Simulation summary

compound  system  theory  remark  result
reaction HfCpNCl* + H* → HfCpN* + HCl* on Hf/N-terminated HfN(100)  -  harmonic transition-state theory on optB88-vdW//rev-vdW-DF2  the same calculation in rev-vdW-DF2 missed its lab check on barriers; only an estimate, as no saddle converged; a reactant or product has no intact minimum  common logarithm of the rate constant of the forward reaction in s⁻¹ per site, at 200 °C and unit coverages -26.7; common logarithm of the rate constant of the forward reaction in s⁻¹ per site, at 300 °C and unit coverages -19.8; common logarithm of the rate constant of the forward reaction in s⁻¹ per site, at 400 °C and unit coverages -14.9
a bilayer of H-WSTe (S-W-Te from the bottom) midway between AbA BcB and AbA CaC stacking  sites lettered from the bottom, anions in capitals  rev-vdW-DF2  not checked against measurements; rough, as the gap is nearly or fully closed; sensitive to the choice of valence shells  total energy referenced to the AbA BcB-stacked structure 26.36 meV per unit cell; d_int (distance between the layers' facing atomic planes) 3.357 Å
c-silicon  tin-nickel pair (Sn(Si)–Ni(i)), total magnetic moment 1 μB for q = +1 and 0 μB for q = 0  DFT-r2SCAN  the pair isn't bound at some charges; one charge would lose its carrier to a band; depends on the cell's size; this method missed its lab check  trap level Et − Ev (0/+1) -0.06 eV; trap depth Ec − Et (0/+1) 0.83 eV
homogeneous gas-phase protolytic reaction between Sn(CH3)2(OH)2 and H2O producing Sn(CH3)(OH)3 and CH4  -  PW6B95-D3(BJ)//ωB97X-D3(BJ)  -  ΔH_rxn at 298 K -49.5 kJ mol⁻¹
a shorted capacitor of wurtzite Al0.86B0.14N (0001) between Ta-ended TaN(111) electrodes  8 cation planes thick, ordered alloy with zigzag chains of the rarer cation, rock-salt TaN strained to fit the film, single domain  r2SCAN+rVV10  the same calculation in HSE06 missed its lab check; an interface reacted  electron Schottky barrier height with polarization pointing away from the interface 2.18 eV; n-type Schottky barrier with polarisation pointing towards the interface 2.27 eV; p-type Schottky barrier with polarisation pointing away from the interface 2.93 eV; Schottky barrier for holes ΦBp (P toward the contact) 2.84 eV
Ir(CH2CHCHCH2)Cp adsorbed on Ir(211) precovered with 5.5 H per nm²  supercell area of 1.82 nm²  rev-vdW-DF2  -  net QTAIM charge on the adsorbate 0.26 e; adsorption-induced work function change -1.12 eV; highest unscaled harmonic adsorbate frequency ω_max 3158 cm^-1
hexagonal lanthanum oxide  silicon atom occupying a lanthanum lattice site (SiLa), spin magnetic moments of 1 and 0 μB in charge states 0 and -1, respectively, metastable in charge state -1  DD-r2SCAN + one-dimensional multiphonon theory with HSE06 coupling  one charge is never the lowest (negative U); depends on the cell's size; such values missed their lab check badly, and real capture can be far faster  direct nonradiative multiphonon electron capture cross section at room temperature, initial charge state 0 1.7e-14 cm²
bare MgO(100)  surface Mg atom (bonded to 5 O; 2.2 Å below the adsorbate-free surface's top heavy atom) beside intact adsorbed SiHCl3, coverage 0.71 per nm²  HSE06 ΔSCF on r2SCAN+rVV10 geometries  its lab check passed, but had no case like this; its calibration, in a metal, may not carry over; a bond of the surface opens  Mg 2p3/2 BE (vs. E_vac of the adsorbate-free surface, one-point calibration to experiment) 53.63 eV
ferroelectric lithium niobate  selenium atom occupying an oxygen lattice site (SeO)  DFT-HSE06  this charge state isn't settled  distance between Se and its nearest neighbor Li in the -1 charge state 2.26 Å; Δr(Se) from the lattice site, q = -1 0.49 Å
amorphous In-Ga-Zn oxide (In:Ga:Zn = 1:4:1)  O atom (neighbours Ga at 1.90 Å (which has 4 O), Ga at 1.92 Å (4 O), In at 2.08 Å (4 O); 2.44 Å from the defect) at an O vacancy (charge 0; the missing O was bonded to 3 Ga; nearest metals Ga at 1.4 Å, Ga at 1.7 Å, Ga at 2.0 Å, Ga at 3.3 Å and Ga at 3.7 Å), 1 eV broadening, energy scale calibrated to ZnO's measured peak  LAK with a full core hole on r2SCAN geometries  such values missed their lab check; a learned potential made the glass; includes a lasting rearrangement of the glass  rising-edge energy at 0.25 Mb in the O K-edge absorption spectrum 532.47 eV; O K-edge XAS centroid (528–548 eV) 538.38 eV; energy position of peak 1 of 4 in the O K-edge X-ray absorption near-edge structure 533.7 eV; energy of the 2nd of 4 maxima in the oxygen K-edge X-ray absorption spectrum 535.4 eV; energy of the 3rd of 4 peaks in the O K-edge XAS spectrum 537.2 eV; O K-edge XANES peak energy (peak 4 of 4) 544.4 eV
gas-phase dissociative ionization e⁻ + SbH2(OSiMe3) → SbH(OSiMe3) + H⁺ + 2 e⁻  -  B2GP-PLYP-D3(BJ)//ωB97X-D3(BJ)  not checked against measurements  thermodynamic energy threshold E_thr at 0 K 16.20 eV
pristine Mo(110)  band of the antisymmetric C-H stretch of CH3 bonded to Al (2 modes per cell) at the reacting site after the step AlHMe2 → AlMe2* + H*, 1.1 nm² surface cell  DFT-PBEsol  the product may have lower forms  average bond length for the stretching mode 1.103 Å
amorphous GaZnO_x (Ga/Zn = 1/2)  O atom (bonded to 1 Ga and 3 Zn; 2.84 Å from the defect) at an O vacancy holding one H (charge -1; as H on metal; the missing O was bonded to 1 Ga and 3 Zn; nearest metals Zn at 1.8 Å, Zn at 1.9 Å, Zn at 1.9 Å, Ga at 2.3 Å and Zn at 3.2 Å)  DFT-r2SCAN  such values missed their lab check; a learned potential made the glass; metals trap two of the electrons, and in HSE06 such forms are almost never as stable as charge +1  ¹⁷O QCC (C_Q) 3.41 MHz; asymmetry ηQ of the quadrupole coupling tensor 0.89
an O vacancy near the interface of Hf0.5Zr0.5O2/SiO2 on Si(001)  0.2 Å into the Si from interface 4, the lower (001) face of Si against SiO2, at a site bonded to 2 Si  DFT-HSE06  one site in one model  net spin polarization N↑ − N↓ in charge state 0 0.00 Bohr magnetons; closest Si–Si distance across the vacancy at charge 0 2.54 Å
*NH3 + *O → *NH2 + *OH on the mixed Al/Ru-terminated RuAl(110) surface  -  rev-vdW-DF2  the barrier may be too low, as DFT didn't follow the whole path  dTS(N-H), breaking bond 1.60 Å; TS H···O distance (bond formation) 1.06 Å; abs(ν_imag) at the TS, rigid slab 200 cm^-1; net Bader charge of the adsorbate at the transition state -1.15 e; ZPVE correction to the forward barrier height -0.12 eV
non-polar orthorhombic (Pbcn) Hf0.5Zr0.5O2 with Se on 1.56% of the anion sites  unstressed, disorder represented by a single Hf16Zr16O63Se quasirandom cell  DFT-PBEsol  not checked against measurements  ΔE vs. Pca2_1 61.1 meV per formula unit